Within HSE, Ga₂In₂BN₅ (space group Imm2) is found to have a density of 6.472 g/cm3, a mean distance to the closest neighbouring atom of 1.913 angstrom, a cell parameter a of 3.138 angstrom, a length of lattice vector b of 3.138 angstrom, a cell parameter along the c axis of 23.44 angstrom and a mean bond length between the In site and its 4 nearest neighbours of 2.110 angstrom.

Within r²SCAN, CaTlAlS4 (space group Cmcm) is found to have a density of 3.852 g/cm3, a mean distance to the closest neighbouring atom of 2.372 angstrom, a cell parameter a of 7.529 angstrom, a length of lattice vector b of 11.70 angstrom, a cell parameter along the c axis of 7.825 angstrom and a mean bond length between the Tl site and its 4 nearest neighbours of 2.562 angstrom.

Y₃AlN₄ (space group R3̄m) was studied in r²SCAN, where its density equals 5.564 g/cm3, its mean distance to the closest neighbouring atom equals 2.334 angstrom, its cell parameter a equals 3.343 angstrom, its cell parameter along the c axis equals 32.36 angstrom and its mean bond length between the Y site and its 6 nearest neighbours equals 2.401 angstrom.

Sc₂B₂O₄SeS (space group Cm) was studied in r²SCAN, where its density equals 2.900 g/cm3, its mean distance to the closest neighbouring atom equals 1.748 angstrom, its cell parameter a equals 15.73 angstrom, its length of lattice vector b equals 5.165 angstrom, its cell parameter along the c axis equals 4.039 angstrom and its β (conventional cell) equals 90.42 degrees.

antifluorite Na₂Se was studied in GGA-PBEsol, where its density equals 2.685 g/cm3, its mean distance to the closest neighbouring atom equals 2.928 angstrom, its cell parameter a equals 6.761 angstrom and its average bond length from Se to its 8 closest atoms equals 2.928 angstrom. In experiments on Na2Se (Fm-3m), the density is 2.625 g/cm³ (C1) and a = 6.81 Å (fluorite, X-ray diffraction).

Within rVV10, TiVTaS6 (space group P3m1) is found to have a density of 4.552 g/cm3, a mean distance to the closest neighbouring atom of 2.442 angstrom, a cell parameter a of 3.384 angstrom, a cell parameter along the c axis of 17.37 angstrom and a mean bond length between the V site and its 6 nearest neighbours of 2.403 angstrom.

HfZr3Al4 (space group Cm) was studied in r²SCAN, where its density equals 5.990 g/cm3, its mean distance to the closest neighbouring atom equals 2.757 angstrom, its cell parameter a equals 6.679 angstrom, its length of lattice vector b equals 8.549 angstrom, its cell parameter along the c axis equals 5.687 angstrom and its β (conventional cell) equals 107.0 degrees.

Within r²SCAN, Cd5PbS4Se2 (space group P3m1) is found to have a density of 5.211 g/cm3, a mean distance to the closest neighbouring atom of 2.599 angstrom, a cell parameter a of 4.250 angstrom, a cell parameter along the c axis of 21.50 angstrom and a mean bond length between the Pb site and its 4 nearest neighbours of 2.843 angstrom.